Simulation summary

## Zn7MgSe7Te [No. 156]
DFT-HSE06 results
computed lowest direct bandgap: 1.464 eV

## ordered Ge1.5Si1.5N4 [No. 146], uniaxial [0001] strain of +1.5%
DFT-PBEsol results
computed lowest direct bandgap: 2.885 eV

## CaH2 [No. 225], ε_biax = -0.5% in the (001) plane
DFT-HSE06 results
computed lowest direct bandgap: 4.163 eV
strain energy Es: 0.304 meV per atom
⟨σ∥⟩ (tension positive): -0.557 GPa

## Pb4SnS4Te [I4mm], +0.5% uniaxial strain along [100]
DFT-HSE06 results
computed lowest direct bandgap: 0.929 eV